{"formula": "amorphous InGaZnO_x (In/Ga/Zn molar ratio 4/2/3)", "case": "In atom (bonded to 5 O and 1 H; to 5 O without the defect; 2.01 Å from the defect) at interstitial H (charge -1; as H on metal; nearest metals Zn at 1.6 Å, In at 2.0 Å, Zn at 2.7 Å, Zn at 2.8 Å and Zn at 3.1 Å)", "xc": "DFT (r2SCAN)", "remark": "such values missed their lab check, which had only other elements; a learned potential made the glass; usually not the lowest form at this charge; includes a lasting rearrangement of the glass", "quadrupole coupling constant C_Q of ¹¹⁵In [MHz]": -125, "EFG asymmetry parameter η": 0.27}
{"formula": "amorphous InGaZnO_x (In/Ga/Zn molar ratio 2/3/1)", "case": "In atom (bonded to 6 O; 3.27 Å from the defect) at an O vacancy with one H 2.0 Å away (charge -1; as H on metal; the missing O was bonded to 1 In and 2 Ga; the metals nearest to the vacant site are In at 1.5 Å, Ga at 2.0 Å, Ga at 2.6 Å, Zn at 3.3 Å and Ga at 3.4 Å)", "xc": "HSE06 on r²SCAN geometries", "remark": "such values missed their lab check, which had only other elements; a learned potential made the glass; it may ionize in a larger cell; metals trap two of the electrons, and in HSE06 such forms are almost never as stable as charge +1", "quadrupole coupling constant C_Q of ¹¹⁵In [MHz]": -215}
{"formula": "amorphous In-Zn mixed oxide with a molar In-to-Zn ratio of 5:1", "case": "In atom (bonded to 5 O; 3.70 Å from the defect) at an O vacancy (charge +2; the missing O was bonded to 3 In; nearest metals In at 1.9 Å, In at 2.0 Å, In at 2.2 Å, In at 3.7 Å and In at 3.9 Å)", "xc": "HSE06 on r²SCAN geometries", "remark": "such values missed their lab check, which had only other elements; a learned potential made the glass", "quadrupole coupling constant C_Q of ¹¹⁵In [MHz]": -174}
{"formula": "amorphous In-Zn mixed oxide with a molar In-to-Zn ratio of 1:1", "case": "In atom (with a share of the trapped electrons; neighbours O at 2.08, 2.11 and 2.28 Å; nearest metal In at 2.82 Å; 3.17 Å from the defect) at interstitial H (charge -1; as a hydroxyl; nearest metals In at 2.6 Å, In at 2.7 Å, In at 3.2 Å, In at 3.2 Å and In at 3.4 Å)", "xc": "LAK on r²SCAN geometries", "remark": "such values missed their lab check, which had only other elements; a learned potential made the glass; it may ionize in a larger cell; metals trap two of the electrons, and in HSE06 such forms are almost never as stable as charge +1", "quadrupole coupling constant C_Q of ¹¹⁵In [MHz]": 365, "EFG asymmetry parameter η": 0.87}
{"formula": "amorphous In-Ga mixed oxide with a molar In-to-Ga ratio of 2:1", "case": "In atom (bonded to 5 O; 3.80 Å from the defect) at interstitial H (charge -1; as H on metal; nearest metals In at 1.8 Å, In at 1.8 Å, Ga at 3.0 Å, Ga at 3.1 Å and In at 3.3 Å)", "xc": "HSE06 on r²SCAN geometries", "remark": "such values missed their lab check, which had only other elements; a learned potential made the glass; usually not the lowest form at this charge; the sign means little, as η is near 1", "quadrupole coupling constant C_Q of ¹¹⁵In [MHz]": -300}
{"formula": "amorphous In-Ga-Zn oxide (In:Ga:Zn = 1:4:1)", "case": "In atom (bonded to 5 O; 3.83 Å from the defect) at an O vacancy holding one H (charge -1; as H on metal; the missing O was bonded to 3 Ga; nearest metals Ga at 1.7 Å, Ga at 1.7 Å, Ga at 1.7 Å, Ga at 3.5 Å and Ga at 3.7 Å)", "xc": "LAK on r²SCAN geometries", "remark": "such values missed their lab check, which had only other elements; a learned potential made the glass; metals trap two of the electrons, and in HSE06 such forms are almost never as stable as charge +1", "quadrupole coupling constant C_Q of ¹¹⁵In [MHz]": 174}
{"formula": "amorphous In-Zn oxide (In:Zn = 1:2)", "case": "In atom (bonded to 5 O; to 6 O without the defect; 2.57 Å from the defect) at an O vacancy (charge +2; the missing O was bonded to 1 In and 3 Zn; nearest metals Zn at 2.1 Å, Zn at 2.3 Å, In at 2.6 Å, Zn at 2.9 Å and Zn at 2.9 Å)", "xc": "DFT (r2SCAN)", "remark": "such values missed their lab check, which had only other elements; a learned potential made the glass", "quadrupole coupling constant C_Q of ¹¹⁵In [MHz]": -169, "EFG asymmetry parameter η": 0.58}
{"formula": "amorphous In-Ga mixed oxide with a molar In-to-Ga ratio of 1:2", "case": "In atom (bonded to 6 O; to 5 O without the defect; 3.27 Å from the defect) at an O vacancy holding one H (charge -1; as H on metal; the missing O was bonded to 1 In and 2 Ga; nearest metals Ga at 1.5 Å, In at 1.6 Å, Ga at 2.3 Å, Ga at 3.3 Å and In at 3.4 Å)", "xc": "DFT (r2SCAN)", "remark": "such values missed their lab check, which had only other elements; a learned potential made the glass; metals trap two of the electrons, and in HSE06 such forms are almost never as stable as charge +1", "quadrupole coupling constant C_Q of ¹¹⁵In [MHz]": -381, "EFG asymmetry parameter η": 0.77}
{"formula": "amorphous In-Ga-Zn oxide (In:Ga:Zn = 3:2:1)", "case": "In atom (bonded to 6 O at 2.09 to 2.28 Å), defect-free, quenched sample 3", "xc": "r²SCAN with semicore states", "remark": "such values missed their lab check, which had only other elements; a learned potential made the glass; the sign means little, as η is near 1", "quadrupole coupling constant C_Q of ¹¹⁵In [MHz]": 107}
{"formula": "amorphous InGaZnO_x (In/Ga/Zn molar ratio 2/1/1)", "case": "In atom (bonded to 6 O; 3.89 Å from the defect) at an O vacancy with one H 2.6 Å away (charge -1; as H on metal; the missing O was bonded to 2 In and 2 Zn; the metals nearest to the vacant site are Zn at 1.6 Å, In at 1.9 Å, In at 2.1 Å, Zn at 2.5 Å and Zn at 3.5 Å)", "xc": "DFT (r2SCAN)", "remark": "such values missed their lab check, which had only other elements; a learned potential made the glass; metals trap two of the electrons, and in HSE06 such forms are almost never as stable as charge +1", "quadrupole coupling constant C_Q of ¹¹⁵In [MHz]": 243, "EFG asymmetry parameter η": 0.62}
{"formula": "amorphous In-Zn mixed oxide with a molar In-to-Zn ratio of 2:1", "case": "In atom (bonded to 6 O at 2.10 to 2.54 Å), defect-free, quenched sample 5", "xc": "r²SCAN with semicore states", "remark": "such values missed their lab check, which had only other elements; a learned potential made the glass", "quadrupole coupling constant C_Q of ¹¹⁵In [MHz]": 174}
{"formula": "amorphous In-Ga-Zn oxide (In:Ga:Zn = 5:1:3)", "case": "In atom (neighbours O at 2.05, 2.11, 2.15 and 2.18 Å; H at 1.77 Å; nearest metal Zn at 3.18 Å; 1.77 Å from the defect) at interstitial H (charge -1; as H on metal; nearest metals In at 1.8 Å, In at 2.0 Å, Zn at 2.5 Å, Zn at 2.7 Å and In at 2.9 Å)", "xc": "HSE06 on r²SCAN geometries", "remark": "such values missed their lab check, which had only other elements; a learned potential made the glass; usually not the lowest form at this charge; the sign means little, as η is near 1", "quadrupole coupling constant C_Q of ¹¹⁵In [MHz]": -365, "EFG asymmetry parameter η": 0.91}
{"formula": "amorphous InGaZnO_x (In/Ga/Zn molar ratio 3/1/2)", "case": "In atom (neighbours O at 2.08, 2.17, 2.18, 2.24 and 2.26 Å; H at 1.96 Å; nearest metal In at 3.16 Å; 1.96 Å from the defect) at an O vacancy holding two H (charge +2; as one H on metal and a hydroxyl; the missing O was bonded to 4 In; nearest metals In at 2.1 Å, In at 2.3 Å, In at 2.3 Å, In at 2.6 Å and Ga at 3.5 Å)", "xc": "LAK on r²SCAN geometries", "remark": "such values missed their lab check, which had only other elements; a learned potential made the glass", "quadrupole coupling constant C_Q of ¹¹⁵In [MHz]": 209, "EFG asymmetry parameter η": 0.41}
{"formula": "amorphous In-Ga-Zn oxide (In:Ga:Zn = 5:1:6)", "case": "In atom (bonded to 4 O; 2.57 Å from the defect) at an O vacancy (charge +2; the missing O was bonded to 2 In and 2 Zn; nearest metals Zn at 2.2 Å, In at 2.2 Å, Zn at 2.6 Å, In at 2.6 Å and Ga at 3.3 Å)", "xc": "LAK on r²SCAN geometries", "remark": "such values missed their lab check, which had only other elements; a learned potential made the glass; the sign means little, as η is near 1", "quadrupole coupling constant C_Q of ¹¹⁵In [MHz]": 263}
{"formula": "amorphous InGaZnO4 (a-InGaZnO4)", "case": "In atom (with a share of the trapped electrons; neighbours O at 2.16, 2.24, 2.25 and 2.54 Å; nearest metal In at 2.90 Å; 1.76 Å from the defect) at an O vacancy holding one H (charge -1; as H on metal; the missing O was bonded to 2 In and 1 Zn; nearest metals In at 1.8 Å, In at 1.9 Å, Zn at 2.2 Å, Ga at 2.8 Å and Ga at 3.0 Å)", "xc": "DFT (r2SCAN)", "remark": "such values missed their lab check, which had only other elements; a learned potential made the glass; the structure isn't a minimum in HSE06; it may ionize in a larger cell; metals trap two of the electrons, and in HSE06 such forms are almost never as stable as charge +1", "quadrupole coupling constant C_Q of ¹¹⁵In [MHz]": 200, "EFG asymmetry parameter η": 0.47}
{"formula": "amorphous InGaZnO_x (In/Ga/Zn molar ratio 1/1/2)", "case": "In atom (bonded to 5 O at 2.07 to 2.28 Å), defect-free, quenched sample 7", "xc": "r²SCAN with semicore states", "remark": "such values missed their lab check, which had only other elements; a learned potential made the glass", "quadrupole coupling constant C_Q of ¹¹⁵In [MHz]": 319}